Computed values

With r2SCAN+rVV10, averaged at 300 K, we obtain for CrSeBr (Pmmn) a mean hole mass of 0.23 mₑ.
Calculations on SrTa2N4 (P2/c) with r2SCAN+rVV10, averaged at 300 K yield a mean hole mass of 0.46 mₑ.